First-principles data

At the DFT-r2SCAN level, ordered Pd5Zn0.5Cd0.5 in No. 12 shows a mean distance from the Cd site to its 12 nearest neighbours of 2.803 Å.
According to PET-OMAD-S (machine-learned potential), TaV3C2N2 in No. 156 has a lowest optical phonon at the zone centre (negative if imaginary) of 121.7 cm⁻¹.